Calculated properties

With DFT (r2SCAN), we obtain for a neutral O vacancy in calcium metaborate-I (in the oxygen-rich limit) a formation enthalpy of 5.8 eV.

Calculations on a neutral Na vacancy in NaAuPb2 in Cmcm (Na-rich) with DFT (r2SCAN) yield a formation enthalpy of 1.0 eV.